We ran one-shot HSE06 on r2SCAN+rVV10 orbitals and geometries on an unsupported (100) nanosheet comprising 8 cationic layers of t-Hf<sub>0.5</sub>Zr<sub>0.5</sub>O<sub>2</sub> (P42/nmc) (Miller indices referred to a 3.6 × 3.6 × 5.2 Å cell, alternating Hf and Zr planes, 1 O adsorbed as peroxide per 37 Å² cell on each surface) (remark: not checked against measurements; it may have no barrier to the lower form; only metastable; the k-mesh can miss a band edge) and found that its ionization energy of the surface with the higher vacuum level is 7.16 eV, its ionization energy of the surface with the lower vacuum level is 7.13 eV, its electron affinity of the surface with the higher vacuum level is 2.11 eV, its electron affinity E<sub>ea</sub> of the termination with the lower vacuum energy is 2.08 eV and its theoretical band gap (counting any surface states) is 5.0 eV.